First-principles data

r2SCAN+SOC run on Au2SbTe (P-6m2) (remark: doubtful) finished: average electron speed at the Fermi level = 8.570 10⁵ m/s
OFR2 run on AgPtSc2 (P4/mmm) finished: average electron speed at the Fermi level = 5.494 10⁵ m/s
GGA-PBEsol run on CuDyP2 (I-4m2) finished: average electron speed at the Fermi level = 0.919 10⁵ m/s, spin polarisation of the electronic states near the Fermi level = -88.25 %, maximum local spin moment = 4.588 μB
GGA-PBEsol run on PtMoW2 (P4/mmm) (remark: doubtful) finished: average electron speed at the Fermi level = 5.970 10⁵ m/s
WC run on Pd (R-3m) (remark: doubtful) finished: average electron speed at the Fermi level = 2.339 10⁵ m/s
DFT-LDA run on Nb3In (Cmmm) (remark: doubtful) finished: average electron speed at the Fermi level = 4.316 10⁵ m/s
rMS-RPBEl run on ZnNi2Pd (P4/mmm) (remark: doubtful) finished: average electron speed at the Fermi level = 3.670 10⁵ m/s
r2SCAN+SOC run on GaIrCaBa (R3m) (remark: doubtful) finished: average electron speed at the Fermi level = 2.305 10⁵ m/s
SCAN run on Al3Y (Pm-3m), on the lattice of Mg3Y (remark: doubtful) finished: average electron speed at the Fermi level = 5.745 10⁵ m/s
WC run on AgZnSr (P-6m2), using the SrAuAg cell parameters (remark: doubtful) finished: average electron speed at the Fermi level = 5.754 10⁵ m/s
optB88-vdW run on W2IrRh (Cmmm) (remark: doubtful) finished: average electron speed at the Fermi level = 6.502 10⁵ m/s
GAM run on TiSi (P4/mmm) finished: average electron speed at the Fermi level = 5.167 10⁵ m/s
AM05 run on FeS (P6_3/mmc) (remark: doubtful) finished: average electron speed at the Fermi level = 2.473 10⁵ m/s
r2SCAN+rVV10 run on In2ZnTi (P4/mmm) (remark: doubtful) finished: average electron speed at the Fermi level = 6.341 10⁵ m/s
HSE run on YBa3 (Pmm2) (remark: doubtful) finished: average electron speed at the Fermi level = 2.229 10⁵ m/s
GGA-PBEsol run on In (R-3m) (remark: doubtful) finished: average electron speed at the Fermi level = 11.30 10⁵ m/s
AM05 run on Sn2ScMg (P4/mmm) (remark: doubtful) finished: average electron speed at the Fermi level = 6.166 10⁵ m/s
OFR2 run on Ti2CS (R3m), using the Hf2CS cell parameters finished: average electron speed at the Fermi level = 2.659 10⁵ m/s
LDA+SOC run on MgCa2Ba (Fm-3m) (remark: doubtful) finished: average electron speed at the Fermi level = 2.987 10⁵ m/s
HSE run on 1T-PdSe2 (P-3m1), at 5 GPa (remark: doubtful) finished: average electron speed at the Fermi level = 5.935 10⁵ m/s
TPSS run on MgZr2Ti (P4/mmm) (remark: doubtful) finished: average electron speed at the Fermi level = 2.628 10⁵ m/s
BLYP run on AlNi2Mo (P4/mmm) (remark: doubtful) finished: average electron speed at the Fermi level = 3.297 10⁵ m/s
HSE run on SnZn2Ca (Fm-3m) (remark: doubtful) finished: average electron speed at the Fermi level = 6.073 10⁵ m/s
SOGGA11 run on CuRuW2 (Cmmm) (remark: doubtful) finished: average electron speed at the Fermi level = 4.560 10⁵ m/s